FeI(CO)₂⁻ + CO dissociation channel of gas-phase FeI(CO)₃⁻; ωB97M-V//ωB97X-D3(BJ) (remark: not checked against measurements; the double hybrid and the other functionals disagree; a ground state's spin is unsure; spin-contaminated); reaction energy for dissociation at 0 K: 1.25 eV
gas-phase dissociation InMe3⁺ → InMe2 + CH3⁺; ωB97M-V//ωB97X-D3(BJ) (remark: not checked against measurements); reaction energy for dissociation at 0 K: 4.41 eV
the gas-phase dissociation RhCp(C2H4)(CO)⁺ → RhCp(CO) + C2H4⁺; ωB97M-V//ωB97X-D3(BJ) (remark: not checked against measurements; a ground state's spin is unsure); reaction energy for dissociation at 0 K: 5.09 eV
gas-phase dissociation GeMe3(NC4H8)⁺ → GeMe2(NC4H8)⁺ + CH3, ligand: pyrrolidino; ωB97M-V//ωB97X-D3(BJ) (remark: not checked against measurements); reaction energy for dissociation at 0 K: 1.89 eV
RuF₂Cl₂⁺ → F⁺ + RuFCl₂ in the gas phase; ωB97M-V//ωB97X-D3(BJ) (remark: not checked against measurements); reaction energy for dissociation at 0 K: 10.19 eV
the gas-phase dissociation InClI2⁺ → InI2⁺ + Cl; ωB97M-V//ωB97X-D3(BJ) (remark: not checked against measurements); reaction energy for dissociation at 0 K: 1.50 eV
dissociation of gas-phase MoCl⁺ into Mo⁺ and Cl; ωB97M-V//ωB97X-D3(BJ) (remark: not checked against measurements); reaction energy for dissociation at 0 K: 2.77 eV
GeH₂Br₂⁻(g) → GeH₂Br⁻(g) + Br(g); ωB97M-V//ωB97X-D3(BJ) (remark: not checked against measurements); reaction energy for dissociation at 0 K: 2.18 eV
breakup of the free ZrCl₂(NH₂)⁻ ion into separated ZrCl₂ and NH₂⁻ fragments; ωB97M-V//ωB97X-D3(BJ) (remark: not checked against measurements); reaction energy for dissociation at 0 K: 4.81 eV
splitting of Sn(OH)₃⁺ in vacuum into neutral Sn(OH)₂ and the OH cation; ωB97M-V//ωB97X-D3(BJ) (remark: not checked against measurements); reaction energy for dissociation at 0 K: 6.67 eV
gas-phase dissociation IrCp(C2H4)(CO)⁺ → Ir(C2H4)(CO) + Cp⁺; ωB97M-V//ωB97X-D3(BJ) (remark: not checked against measurements); reaction energy for dissociation at 0 K: 5.24 eV
Mo(OAc)₂⁻ + OAc dissociation channel of gas-phase Mo(OAc)₃⁻; ωB97M-V//ωB97X-D3(BJ) (remark: not checked against measurements; a ground state's spin is unsure); reaction energy for dissociation at 0 K: 4.72 eV